Simulation summary

cubic CuMn2Se4 (space group Fd-3m, no. 227), spin-parallel state by DFT-r2SCAN => largest spin moment on one atom 3.807 μB
tetragonal NaPrRuH6 (space group P4/nmm, no. 129) by DFT-HSE06 => largest spin moment on one atom 1.903 μB
In2MnZnF6 (space group Fm-3m), -3% uniaxial strain along [110], other dimensions held by DFT-HSE06 => largest spin moment on one atom 4.419 μB
Mn2Se3 (space group R-3c) by DFT-HSE06 => largest spin moment on one atom 3.813 μB
cubic BaCaRuGaO6 (space group F-43m, no. 216) by DFT-r2SCAN (remark: not the ground state) => largest spin moment on one atom 1.720 μB
monoclinic Co2Pt (space group C2/m, no. 12), ↑↑↓↓ spin order by DFT (LDA) => largest spin moment on one atom 1.428 μB, energy relative to the parallel start 202.9 meV per Co atom
BaAl2Fe2O7 (space group P63/m), at 4.5 GPa by r2SCAN+rVV10 => largest spin moment on one atom 4.060 μB
Gd2O3 (space group P63/mmc) by LDA+U => largest spin moment on one atom 6.855 μB
MnO (space group Cm) by DFT-HSE06 => largest spin moment on one atom 4.451 μB [experiment: MnO (rock-salt, Fm-3m): ordered moment 4.7 μB (for Mn)]
rhombohedral BaNiTe2O8 (space group R-3, no. 148), spin-parallel state by DFT-r2SCAN => largest spin moment on one atom 1.623 μB
RbVBr3 (space group P63/mmc), +1.5% uniaxial strain along [1-100] by DFT (LDA) => largest spin moment on one atom 3.104 μB [experiment: unstrained RbVBr3 (P63/mmc): ordered moment 1.53 μB (for V, neutron diffraction)]
Mo2VSe2Te4 (space group P3m1) by SCAN+rVV10 => largest spin moment on one atom 1.294 μB